r2SCAN+SOC gives a (001) slab of CeRu4Sn6 (#121) (thickness t = 14.6 Å) (remark: doubtful: it includes the strain energy of another functional's geometry) a surface energy σ of 1.51 J m-2.

r²SCAN gives a (100) slab of PdAg5 (#65) (thickness t = 6.1 Å) a surface energy σ of 1.14 J m-2.

GGA-PBEsol predicts that the (10-11) surface of CoCu (R-3m) (8.5 Å film) has a surface energy σ of 2.33 J m-2.

GGA-PBEsol predicts that a (110) slab of Hf4TiN5 (#87) (thickness t = 5.0 Å) has a surface energy σ of 2.48 J m-2.

PET-OMAD-S (machine-learned potential) predicts that a (11-20) slab of Ca5Mg (#187) (thickness t = 3.8 Å) has a surface energy σ of 0.50 J m-2.

GGA-PBEsol gives a (001) slab of Cs2HgBr (#63) (thickness t = 5.2 Å) a surface energy σ of 0.17 J m-2.

r2SCAN+SOC predicts that a (100) slab of Sc4AsTe3 (#139) (thickness t = 11.4 Å) (remark: doubtful: it includes the strain energy of another functional's geometry) has a surface energy σ of 0.39 J m-2.

r2SCAN+SOC predicts that the (11-20) surface of ScZrP2 (R-3m) (5.5 Å film) (remark: doubtful: it includes the strain energy of another functional's geometry) has a surface energy σ of 1.72 J m-2.

r²SCAN predicts that a (101) slab of La6Sn3O2 (#139) (thickness t = 9.5 Å) has a surface energy σ of 0.81 J m-2.

r²SCAN gives a (11-20) slab of CdHgTe2 (#156) (thickness t = 4.6 Å) a surface energy σ of 0.16 J m-2.

HSE gives the (010) surface of KSnH (P21/m) (11.4 Å film) a surface energy σ of 0.42 J m-2.

HSE gives a (100) slab of YCo2BGe (#107) (thickness t = 3.7 Å) (remark: doubtful: it includes the strain energy of another functional's geometry) a surface energy σ of 2.24 J m-2.

r2SCAN+SOC predicts that a (100) slab of Zr2PtSi2 (#71) (thickness t = 5.7 Å) (remark: doubtful: it includes the strain energy of another functional's geometry) has a surface energy σ of 2.28 J m-2.

HSE predicts that a (11-20) slab of Sc2AsTe (#194) (thickness t = 5.9 Å) (remark: doubtful: it includes the strain energy of another functional's geometry) has a surface energy σ of 1.12 J m-2.

PET-MAD-S 1.6 (machine-learned potential) predicts that a (100) slab of Sr4PbS5 (#139) (thickness t = 6.3 Å) has a surface energy σ of 0.95 J m-2.

r²SCAN gives the (10-10) surface of W2Co3Ni3 (R32) (7.7 Å film) (remark: doubtful) a surface energy σ of 2.59 J m-2.

GGA-PBEsol gives a (001) slab of Pb2O3 (#14) (thickness t = 3.6 Å) a surface energy σ of 0.64 J m-2.

r²SCAN predicts that a (100) slab of ZrAl2Si (#139) (thickness t = 9.6 Å) has a surface energy σ of 1.65 J m-2.

MACE-MPA-0 (machine-learned potential) gives a (100) slab of LaMnRuP2 (#119) (thickness t = 6.0 Å) a surface energy σ of 1.45 J m-2.

r²SCAN gives a (11-20) slab of RbLi2AcBi2 (#164) (thickness t = 7.3 Å) a surface energy σ of 0.58 J m-2.

GGA-PBEsol predicts that the (110) surface of Ca5PdAu4 (P4/mmm) (5.0 Å film) has a surface energy σ of 0.68 J m-2.

HSE gives a (110) slab of HfIr5Al4 (#123) (thickness t = 8.4 Å) (remark: doubtful: it includes the strain energy of another functional's geometry) a surface energy σ of 2.56 J m-2.

r²SCAN gives a (100) slab of CdZn4SSe4 (#119) (thickness t = 8.0 Å) a surface energy σ of 0.41 J m-2.

r²SCAN predicts that a (110) slab of Sr2MgBi2 (#36) (thickness t = 9.4 Å) has a surface energy σ of 0.75 J m-2.